- clean (0001) surface of cobalt, surface Co atom (bonded to 9 Co, and to O of the adsorbate; 0.1 Å above the adsorbate-free surface's top heavy atom; one of 2 alike) beside intact adsorbed EtCOOH, coverage 1.19 per nm²: r2SCAN ΔSCF on r2SCAN+rVV10 geometries (remark: its lab check passed, but had no case like this; about the mean of a spin-split line) Co 2p3/2 relative binding energy (substrate line set to zero) -0.17 eV, Co 2p3/2 CLS in the initial-state approximation, relative to the substrate peak -0.20 eV, Co 2p3/2 core-level shift from the substrate line (final-state part only) 0.03 eV